Task: estimate the r2SCAN+D4 result for Bi2In2GaSbSe9 (Cm) (remark: doubtful: it includes the strain energy of another functional's geometry).
Answer: energy relative to the composition-weighted average of Bi2In2Sb2Se9 and Bi2In2Ga2Se9 in their C2/m forms -0.036 meV atom⁻¹

Task: estimate the r2SCAN+SOC result for tetragonal Sr2MgGa3Sn4 (P-4m2).
Answer: electronic density of states near the Fermi level (within about 0.4 eV) 0.324 states/eV per atom

Q: What does hybrid DFT (HSE06) give for a (11-20) thin film of RbBS2 (~8 Å thick, outermost Rb replaced by Cs)?
A: The theoretical Eg (direct) is 3.668 eV.

Task: estimate the PET-OMat-S (machine-learned potential) result for orthorhombic In4AlP2Sb3 (Imm2).
Answer: volume 31 Å³ per atom

Q: What does HSEsol give for rhombohedral FrNbF6 (11-20) (R-3) (t_film = 8.1 Å)?
A: The theoretical band-gap energy is 7.6 eV.

Q: What does r2SCAN+rVV10 give for neutral interstitial Sn in tetragonal MgYSn2 (I4/mmm) (relative to the pure elements, supercell of 36 atoms) (remark: doubtful: it includes the strain energy of another functional's geometry)?
A: The formation enthalpy is 1.6 eV.

Q: What does hybrid DFT (HSE06) give for O-site As (site 1 of 4) in orthorhombic Sr3Sn2O7 (Cmcm) (1 in every 28 substituted)?
A: The theoretical maximum bandgap in the neighbourhood of the Fermi energy is 1.650 eV, the theoretical energy gap between occupied and unoccupied states is 1.650 eV, the M_tot per cell is 1 μ_B and the maximum site-projected spin moment is 0.450 μ_B.

Q: What does DFT (r2SCAN) give for LaZn3Si (Fmm2)?
A: The bulk modulus K is 85 GPa.

Q: What does DFT (PBEsol) give for Ti6Ga2As (P-62m)?
A: The E_f is -0.6 eV atom⁻¹.

Task: estimate the hybrid DFT (HSE06) result for orthorhombic SiSn (001) (Fmmm) (film thickness: 16.4 Å, termination: H).
Answer: theoretical band-gap energy 0.3 eV

Task: estimate the SevenNet-0 (machine-learned potential) result for tetragonal TiIrO4 (I41md).
Answer: E_f -1.9 eV atom⁻¹

Q: What does DFT (r2SCAN) give for In-site Ga in cubic Gd4RhIn (F-43m) (1 in every 4 substituted)?
A: The substitution energy E_sub is 0.2 eV.